DFT results

Calculations on Rb2SrPa2O7 [I4/mmm] with r2SCAN meta-GGA yield a m* of holes parallel to the (001) plane of 4.0 mₑ and a m*_h,∥c of 12 mₑ.

Calculations on monoclinic Nb₂V₂W₃ [C2/m, monoclinic] with r2SCAN meta-GGA yield an average QTAIM atomic volume of Nb of 14.8 Å^3, an average QTAIM atomic volume of V of 11.8 Å^3 and an average QTAIM atomic volume of W of 19.0 Å^3.

With r2SCAN meta-GGA, we obtain for tetragonal samarium orthovanadate [I4₁/amd, tetragonal] an n-type DOS effective mass of 1.1 mₑ, an effective conduction band density of states (300 K) of 3.1e+19 per cm³, an energy separation between the two lowest conduction bands of 0.69 eV, a hole mass of 4.3 mₑ, a valence-band density-of-states effective mass of 7.0 mₑ and a N_V (300 K) of 4.7e+20 per cm³.

Calculations on monoclinic MgSb₂Se₄ [C2/m, monoclinic] with r²SCAN+rVV10 yield an average QTAIM atomic volume of Mg of 6.3 Å^3, an average QTAIM atomic volume of Sb of 22.2 Å^3 and an average QTAIM atomic volume of Se of 32.7 Å^3.

Calculations on triclinic ZnIn₂Te₃S [P1, triclinic] with r²SCAN+rVV10 yield a distance to the convex hull of 42 meV atom⁻¹, a cohesive energy of 3.05 eV per atom, a crystal density of 5.43 g/cm3 and a ΔH_f (incl. SOC) of -0.531 eV per atom.

With HSE06 hybrid DFT, we obtain for triclinic C₁₆H₁₂N₂OS [P1̄, triclinic] a theoretical electronic band gap of 3.62 eV.

With r2SCAN meta-GGA, we obtain for triclinic Rb₂B₄O₅(OH)₄·H₂O [P1̄, triclinic] an n-type DOS effective mass of 0.58 mₑ, an effective conduction band density of states (300 K) of 1.1e+19 per cm³, an energy separation between the two lowest conduction bands of 1.64 eV, a hole mass of 31 mₑ, a valence-band density-of-states effective mass of 13 mₑ and a N_V (300 K) of 1.2e+21 per cm³.

With r²SCAN + spin-orbit coupling, we obtain for tetragonal V₂FeNi [P4/mmm, tetragonal] a μ₀M_spin of 0.41 T.

With r²SCAN+rVV10, we obtain for monoclinic Co₂NbTe₃ [P2₁/m, monoclinic] a shortest Co–Co distance of 2.51 Å, a NN Co–Te separation of 2.55 Å and a NN Co–Nb separation of 2.63 Å.

Calculations on orthorhombic CaLaRhGa [Amm2, orthorhombic] with r2SCAN meta-GGA yield a shear modulus of elasticity of 21.3 GPa, a tensile modulus of 56.6 GPa, a negative ratio of transverse to axial strain of 0.33, a crystal density of 5.87 g/cm3, a bulk modulus under hydrostatic loading of 53.6 GPa and a universal anisotropy index A^U of 0.40.

Calculations on tetragonal LiLaBi₂ [P4/nmm, tetragonal] with r²SCAN+rVV10 yield an imaginary part of the interband dielectric function at 0.5 eV of 26, an imaginary part of the interband dielectric function at 0.75 eV of 11, an imaginary part of the interband dielectric function at 1 eV of 6.6, an imaginary part of the interband dielectric function at 1.25 eV of 5.7, an imaginary part of the interband dielectric function at 1.5 eV of 6.6 and an imaginary part of the interband dielectric function at 2 eV of 11.

Calculations on monoclinic Cr₃Pd₇ [C2/m, monoclinic] with r2SCAN meta-GGA (remark: metallic, and in good metals electrons carry most of the heat) yield a B/G of 2.64, a speed of sound (longitudinal) of 4.90 km/s, a sound velocity v_T (shear mode) of 2.46 km/s, an average sound speed v_avg of 2.76 km/s, a θ_Debye of 335 K and a minimum lattice thermal conductivity κ_min of 0.91 W/mK.

Calculations on monoclinic Sr₃Sc₂ZrAs₆ [C2/m, monoclinic] with r²SCAN+rVV10 yield a (ρλ)_max (worst transport axis) of 39.7 ×10⁻¹⁶ Ω m².

With r2SCAN meta-GGA, we obtain for cubic Ni₇Zn₆Ge₂ [Fd3̄m, cubic] a bulk modulus B of 159 GPa.

Calculations on Hf3C2 [R-3m] with r2SCAN meta-GGA yield a (ρλ)_max (worst transport axis) of 22.7 ×10⁻¹⁶ Ω m².

Calculations on Fr2AmTe3O12 [R-3m] with r2SCAN meta-GGA yield a m_e* in the ab plane of 6.7 mₑ and an electron effective mass m_e* along the c direction of 4.1 mₑ.